## Fe4RuCoAl6 (No. 65)
r2SCAN results
mean distance from Ru to its 8 nearest neighbours: 2.564 Å

## Sc6Ru4Ir (No. 44)
r2SCAN results
mean distance from Ru to its 8 nearest neighbours: 2.760 Å